DFT results

We ran hybrid DFT (HSE06) on V_O defect in the interface region of a-HfO₂ on a-Al₂O₃ (3.1 Å into the amorphous Al2O3 from interface 2, at a site bonded to 3 Al) (remark: one site in one model; a metastable level; this method missed its lab check; includes rebonding) and found that its vertical CTL (+1 → 0) referenced to the VBM of a-HfO₂ is 5.19 eV, its relaxation energy after the vertical transition from charge +1 to 0 is 1.65 eV, its vertical CTL (0 → +1) referenced to the VBM of a-HfO₂ is 1.28 eV, its relaxation energy after the vertical transition from charge 0 to +1 is 2.26 eV and its ΔQ (+1/0) is 7.0 amu^½ Å. We ran hybrid DFT (HSE06) on a regular Hf atom (as a self-trapping site) near the interface of amorphous HfO2 on amorphous SiO2 (1.7 Å into the amorphous HfO2 from interface 1, at a site bonded to 6 O) (remark: one site in one model; the glass itself may hold the carrier; this method missed its lab check; includes rebonding) and found that its vertical CTL (-1 → 0) referenced to the VBM of a-HfO₂ is 3.73 eV, its relaxation energy after the vertical transition from charge -1 to 0 is 1.39 eV and its ΔQ (0/-1) is 16.6 amu^½ Å.